At the r2SCAN+rVV10 level, a ferroelectric Pca2_1 HfO2(001) film sandwiched between Mo(110) electrodes under short-circuit conditions (8 cation planes thick, bcc Mo strained to fit the film, abrupt single-domain model, polarization counted from cubic fluorite, with 1 O added for each outermost cation at its top interface, polarized away from the top interface) (remark: not checked against measurements) shows an out-of-plane zero-field polarization of the structure at the film center, relative to cubic fluorite of 54.6 μC cm⁻², an electric flux density at the center of the film of 54.6 μC cm⁻², a through-thickness strain in the middle of the film relative to bulk strained to the same in-plane lattice of -0.1 % and a mean out-of-plane polar shift between the cation and anion sublattices in the bulk of 0.29 Å.